{"compound": "layered hexagonal (held flat) AlN with La on 16.7% of the cation sites", "system": "stress-free, one quasi-random Al40La8N48 cell", "method": "HSE06 on r²SCAN+rVV10 geometries", "remark": "not checked against measurements", "ΔE_VBM with respect to the wurtzite phase (aligned at anion sites) [eV]": 0.57, "ΔEc relative to wurtzite (anion-aligned) [eV]": -0.19}
{"compound": "rs-GaN doped with 12.5% O (anion-site basis) and containing 4.17% compensating cation vacancies (cation-site basis)", "system": "Ga₄₆N₄₂O₆ supercell, zero stress", "method": "HSE06 on r²SCAN+rVV10 geometries", "remark": "not checked against measurements", "ΔE_VBM with respect to the wurtzite phase (aligned at anion sites) [eV]": -0.47, "ΔEc relative to wurtzite (anion-aligned) [eV]": -0.65}
{"compound": "layered hexagonal phase of AlN containing magnesium at 25% and hafnium at 25% of the cation sites, constrained to stay flat", "system": "relaxed lattice parameters and positions (zero stress), one Al₂₄Mg₁₂Hf₁₂N₄₈ SQS, no configurational averaging", "method": "HSE06 on r²SCAN+rVV10 geometries", "remark": "not checked against measurements", "ΔE_VBM with respect to the wurtzite phase (aligned at anion sites) [eV]": 0.30, "ΔEc relative to wurtzite (anion-aligned) [eV]": -0.51}
{"compound": "Ca/Zr co-doped rocksalt AlN with 16.7% Ca and 16.7% Zr on the cation sites", "system": "relaxed lattice parameters and positions (zero stress), one Al₃₂Ca₈Zr₈N₄₈ SQS, no configurational averaging", "method": "HSE06 on r²SCAN+rVV10 geometries", "remark": "not checked against measurements", "ΔE_VBM with respect to the wurtzite phase (aligned at anion sites) [eV]": 0.05, "ΔEc relative to wurtzite (anion-aligned) [eV]": -0.05}
{"compound": "B-doped rocksalt AlN with 16.7% of the cation sites substituted", "system": "relaxed lattice parameters and positions (zero stress), one Al₄₀B₈N₄₈ SQS, no configurational averaging", "method": "HSE06 on r²SCAN+rVV10 geometries", "remark": "not checked against measurements", "ΔE_VBM with respect to the wurtzite phase (aligned at anion sites) [eV]": 0.59, "ΔEc relative to wurtzite (anion-aligned) [eV]": -0.77}
{"compound": "Ca/Hf co-doped rocksalt AlN with 25% Ca and 25% Hf on the cation sites", "system": "relaxed lattice parameters and positions (zero stress), one Al₂₄Ca₁₂Hf₁₂N₄₈ SQS, no configurational averaging", "method": "HSE06 on r²SCAN+rVV10 geometries", "remark": "not checked against measurements", "ΔE_VBM with respect to the wurtzite phase (aligned at anion sites) [eV]": -0.18, "ΔEc relative to wurtzite (anion-aligned) [eV]": -0.23}
{"compound": "zb-Ga₀.₇₅Sc₀.₂₅N:Lu with Lu on 2.08% of cation sites", "system": "relaxed lattice parameters and positions (zero stress), one Ga₃₅Sc₁₂LuN₄₈ SQS, no configurational averaging", "method": "HSE06 on r²SCAN+rVV10 geometries", "remark": "not checked against measurements", "ΔE_VBM with respect to the wurtzite phase (aligned at anion sites) [eV]": -0.14, "ΔEc relative to wurtzite (anion-aligned) [eV]": -0.20}
{"compound": "layered hexagonal (held flat) Al0.67Sc0.33N with Gd on 2.08% of the cation sites", "system": "stress-free, one quasi-random Al31Sc16GdN48 cell", "method": "HSE06 on r²SCAN+rVV10 geometries", "remark": "not checked against measurements; 4f levels left out", "ΔE_VBM with respect to the wurtzite phase (aligned at anion sites) [eV]": 1.29, "ΔEc relative to wurtzite (anion-aligned) [eV]": -0.71}